- an N dangling bond (backed by two Si) with added F near the interface of Si2N2O on Si(001), 3.2 Å into the amorphous Si2N2O from interface 2: HSE06 (remark: one site in one model; the site was built around H, so may be tight; a lower structure may be missing; not checked against measurements) E<sub>b</sub> (>0 bound) vs. interstitial F at 3.3 Å in a-Si<sub>2</sub>N<sub>2</sub>O, E<sub>F</sub> = E<sub>VBM</sub>(Si) 0.67 eV, F dissociation energy to an interstitial site 3.3 Å into a-Si<sub>2</sub>N<sub>2</sub>O, E<sub>F</sub> at the silicon midgap (positive if bound) -0.45 eV, F passivation (binding) energy vs. interstitial F at 3.3 Å depth in amorphous Si<sub>2</sub>N<sub>2</sub>O, E<sub>C</sub> − E<sub>F</sub> = 0 in Si, positive if bound -1.58 eV